HSE06 run on wurtzite cadmium(II) sulfide (P6_3mc, No. 186), interstitial Co finished: Co–S nearest-neighbour bond length for charge +2 = 2.30 Å, Co–S nearest-neighbour bond length for charge +1 = 2.31 Å